First-principles data

Formula; Space group; Case; Functional; Result
SrCaLa4In2N2; I4/mmm, #139; uniaxially strained by +3.6% along [110], zero transverse strain; r2SCAN; "mean distance to the nearest neighbour 2.776 Å; shortest distance from Ca to its first shell of neighbours 2.481 Å; longest distance from Ca to its first shell of neighbours 2.481 Å"
TaNi2Cu; Pmmm; -; OFR2; energy of formation -0.1 eV per atom
VWPt2; Cmmm, #65; -; TPSS; volume 15 Å³ per atom
LaSn2; Fd-3m, #227; fixed LaIn2 cell; r2SCAN; "mean distance to the nearest neighbour 3.247 Å; mean distance from the Sn site to its 6 nearest neighbours 3.070 Å"
VGe2; P6222, #180; -; SevenNet-l3i5 (machine-learned potential); lowest optical phonon at the zone centre (negative if imaginary) 94.71 cm⁻¹
Rb4AuBr3; Cmmm; -; r²SCAN0; calculated band gap 4.9 eV
NbTaC; P21/m, #11; -; SevenNet-0 (machine-learned potential); lowest optical phonon at the zone centre (negative if imaginary) 117.0 cm⁻¹
BaAg2O2; I41/amd; -; r2SCAN; lowest optical phonon at the zone centre (negative if imaginary) 33.71 cm⁻¹